We ran r²SCAN on Ga2BiSb (I-42d) and found that its adsorption energy E_ads of H at the r2SCAN level is 0.58 eV, its adsorption energy E_ads of S at the r2SCAN level is -0.37 eV and its r2SCAN-calculated ΔΔE_ads(H − S) is 0.95 eV.
We ran r²SCAN on the (11-20) surface plane of Y6MnBi2 (P-62m) and found that its adsorption energy E_ads of H at the r2SCAN level is -1.07 eV, its r²SCAN adsorption energy of CH3 is -0.24 eV and its ΔE(H*) − ΔE(CH3*) computed with r2SCAN is -0.83 eV.
When CeMoN2 (Pnma) is calculated with r²SCAN, the adsorption energy E_ads of H at the r2SCAN level is -1.12 eV.
When half-Heusler MgNiBi (F-43m) is calculated with r²SCAN, the adsorption energy E_ads of H at the r2SCAN level is -0.74 eV.
We ran r²SCAN on the (10-10) surface plane of Ti3GeC2 (P63/mmc) and found that its adsorption energy E_ads of H at the r2SCAN level is -0.03 eV.
When the (110) surface of TiRuAs (Ima2) is calculated with r²SCAN, the adsorption energy E_ads of H at the r2SCAN level is -0.88 eV, the adsorption energy E_ads of S at the r2SCAN level is -2.35 eV and the r2SCAN-calculated ΔΔE_ads(H − S) is 1.47 eV.
We ran r²SCAN on the (10-14) surface plane of TiNbC2 (R-3m) and found that its adsorption energy E_ads of H at the r2SCAN level is 0.04 eV, its r²SCAN adsorption energy of OH is -0.24 eV and its ΔE(H*) − ΔE(OH*) computed with r2SCAN is 0.28 eV.
When the (0001) surface of ScFeCo2 (R-3m) is calculated with r²SCAN, the adsorption energy E_ads of H at the r2SCAN level is -0.72 eV, the r²SCAN adsorption energy of CH3 is -0.22 eV and the ΔE(H*) − ΔE(CH3*) computed with r2SCAN is -0.50 eV.
We ran r²SCAN on the (101) surface plane of γ-TiAl (P4/mmm) and found that its adsorption energy E_ads of H at the r2SCAN level is -1.01 eV.
We ran r²SCAN on NbGe (P213) (remark: −0.72 eV on another face) and found that its adsorption energy E_ads of H at the r2SCAN level is -0.453 eV.
When the (110) surface plane of Mn (I-43m) is calculated with r²SCAN, the adsorption energy E_ads of H at the r2SCAN level is -0.79 eV, the adsorption energy E_ads of S at the r2SCAN level is -2.70 eV and the r2SCAN-calculated ΔΔE_ads(H − S) is 1.90 eV.
We ran r²SCAN on the (100) surface plane of ordered Hf0.25Zr0.75C (Pm-3m) and found that its adsorption energy E_ads of H at the r2SCAN level is -0.62 eV.
We ran r²SCAN on the (130) surface plane of monoclinic SrIrO3 and found that its adsorption energy E_ads of H at the r2SCAN level is -1.46 eV, its r²SCAN adsorption energy of CH3 is -0.24 eV and its ΔE(H*) − ΔE(CH3*) computed with r2SCAN is -1.23 eV.
We ran r²SCAN on the (10-11) surface of Mg3MnNi8 (R3m) and found that its adsorption energy E_ads of H at the r2SCAN level is -0.73 eV, its adsorption energy E_ads of S at the r2SCAN level is -2.96 eV and its r2SCAN-calculated ΔΔE_ads(H − S) is 2.22 eV.
We ran r²SCAN on Ta4Os (I4/m) and found that its adsorption energy E_ads of H at the r2SCAN level is -1.19 eV.
When the (100) surface plane of spinel CuCr2Se4 is calculated with r²SCAN, the adsorption energy E_ads of H at the r2SCAN level is -0.29 eV, the adsorption energy E_ads of Cl at the r2SCAN level is -0.08 eV and the r2SCAN-calculated ΔΔE_ads(H − Cl) is -0.20 eV.